Computed values

* tetragonal Ca<sub>2</sub>MgPd<sub>4</sub>As<sub>3</sub> (No. 115): r²SCAN imaginary part of the interband dielectric function at 0.5 eV 61, imaginary part of the interband dielectric function at 0.75 eV 50, imaginary part of the interband dielectric function at 1 eV 21, imaginary part of the interband dielectric function at 1.25 eV 16, imaginary part of the interband dielectric function at 1.5 eV 15, imaginary part of the interband dielectric function at 2 eV 8.4
* ScSe2 (P-1): r²SCAN bandgap (r2SCAN, SOC not included) 1.16 eV